Computed values

Compound	Symmetry	System	Functional	Remark	Result
Sc₂AuGa₃	P3m1	Vac_Au⁰, 36-atom cell	HSE06	-	near-Fermi-level density of states (DOS, window half-width ≈ 0.4 eV) 0.269 states/eV per atom
Mo₂Ru₅ (11-20) surface	R-3m	4.0 Å film	r2SCAN	-	calculated VBM–CBM gap 0.00 eV
AuCu₂Sn₃ (11-20) surface	R-3	3.6 Å film	HSEsol	doubtful: it includes the strain energy of another functional's geometry	surface formation energy 0.72 J/m^2
KZrF₅ (001) surface	Immm	4.6 Å film	SevenNet-l3i5+D3(BJ) (machine-learned potential)	-	surface formation energy 0.29 J/m^2
Ba2PdZn3Ga4	P-4m2	neutral Ga vacancy (site 1 of 3), 30-atom cell	PBEsol	-	near-Fermi-level density of states (DOS, window half-width ≈ 0.4 eV) 0.503 states/eV per atom
ZrTaSi	P4/nmm	-	LDA	doubtful	near-Fermi-level density of states (DOS, window half-width ≈ 0.2 eV) 0.402 states/eV per atom
Ca₃Pd₂As₄	C2/m	-	r2SCAN	doubtful	near-Fermi-level density of states (DOS, window half-width ≈ 0.4 eV) 0.323 states/eV per atom
CdSn₅Te₅S	Cm	-	BEEF-vdW	doubtful: it includes the strain energy of another functional's geometry	E_form -0.31 eV atom⁻¹